First-principles data

(-201)-oriented freestanding β-Ga<sub>2</sub>O<sub>3</sub> (C2/m) film 6 cation layers thick, p(2×1), 2 peroxide-forming O adatoms on each face per 45 Å² cell, hkl on a = 12.2, b = 3.0, c = 5.8 Å by r2SCAN+rVV10 (remark: not checked against measurements) → surface stress f<sub>xx</sub> (x along the 6.08 Å cell edge, tensile > 0) -1.71 N/m, τ<sub>⊥</sub> (surface stress normal to the 6.08 Å cell edge, tension positive) 0.28 N/m, shear surface stress abs(f<sub>12</sub>) (axis 1 along the 6.08 Å lattice vector) 0.27 N/m